Simulation summary

Ba<sub>7</sub>Pd<sub>4</sub>Au (space group Cm) was studied in r2SCAN, where its bulk modulus B equals 24 GPa.
Within r2SCAN+rVV10, Sb-121 Mossbauer data on RbMn<sub>3</sub>Sb<sub>5</sub> (space group P6/mmm) is found to have an average Mössbauer isomer shift (IS) referenced to InSb of -1.47 mm/s.
Ca<sub>2</sub>Ni<sub>3</sub>Ge<sub>2</sub> (space group Pmma) was studied in r2SCAN (remark: metallic, and in good metals electrons carry most of the heat), where its Pugh ratio (K/G) equals 1.96, its speed of longitudinal sound waves equals 5.13 km/s, its v<sub>t</sub> equals 2.83 km/s, its Debye velocity equals 3.15 km/s, its Debye temperature (Θ<sub>D</sub>) equals 359 K and its theoretical minimum κ<sub>L</sub> equals 0.88 W/m·K.
Within r2SCAN+rVV10 shifted to the HSE06 gap, K2Bi2SnSe6 (space group P-31m) is found to have a static index of refraction (electronic only) of 2.90, an optical permittivity ε<sub>opt</sub> of 8.39, a real part of the complex refractive index at 589 nm of 3.42, a birefringence in the long-wavelength limit of 0.368, a 589 nm birefringence of 0.731 and an energy at which direct absorption first reaches 1 per micrometre of 1.81 eV.
Ba<sub>2</sub>PdZn<sub>4</sub>Ga<sub>3</sub> (space group P-4m2) was studied in r2SCAN, where its interband part of Im ε(ω) at a photon energy of 3 eV equals 11 and its interband part of Im ε(ω) at a photon energy of 5 eV equals 5.5.
Within r2SCAN+U shifted to the HSE06 gap, BaNiReO6 (space group C2) is found to have a calculated E<sub>onset</sub> − E<sub>g</sub> of 0.20 eV, an energy at which direct absorption first reaches 10 per micrometre of 3.39 eV, an α<sub>dir</sub>(589 nm) of 0.00 per μm and an ideal solar cell efficiency η (thickness L = 0.5 μm, direct absorption) of 5.7 %.
Within r2SCAN, Ca<sub>3</sub>AlN<sub>3</sub> (space group Cmce) is found to have a ⟨q<sub>Bader</sub>⟩(Ca) of 1.41 e, a ⟨q<sub>Bader</sub>⟩(Al) of 2.42 e and a ⟨q<sub>Bader</sub>⟩(N) of -2.22 e.
Within r2SCAN, Tl<sub>4</sub>SrU<sub>3</sub>O<sub>12</sub> (space group Im-3m) is found to have a r2SCAN band gap before spin-orbit correction of 1.96 eV.
Y<sub>2</sub>Cu<sub>2</sub>O<sub>2</sub>TeSe (space group P4mm) was studied in r2SCAN shifted to the HSE06 gap, where its static index of refraction (electronic only) equals 2.71, its optical permittivity ε<sub>opt</sub> equals 7.34, its real part of the complex refractive index at 589 nm equals 2.98, its birefringence in the long-wavelength limit equals 0.064, its 589 nm birefringence equals 0.158 and its energy at which direct absorption first reaches 1 per micrometre equals 2.23 eV.
KCaAsI<sub>6</sub> (space group P312) was studied in r2SCAN+rVV10, where its calculated electronic band gap equals 2.67 eV.
Within r2SCAN shifted to the HSE06 gap, K<sub>2</sub>ReF<sub>6</sub> (space group P4<sub>2</sub>/mnm) is found to have a static index of refraction (electronic only) of 1.43, an optical permittivity ε<sub>opt</sub> of 2.05, a real part of the complex refractive index at 589 nm of 1.44, a birefringence in the long-wavelength limit of 0.013, a 589 nm birefringence of 0.014 and an Abbe number of 72.
LaBi<sub>3</sub>Se<sub>6</sub> (space group P2<sub>1</sub>/m) was studied in r2SCAN shifted to the HSE06 gap with spin–orbit coupling, where its refractive index n along [010] at λ = 589 nm equals 4.15, its principal refractive index at 589 nm (52° from a) equals 4.29 and its refractive index n for 589 nm light polarised at 33° to the c axis equals 4.60.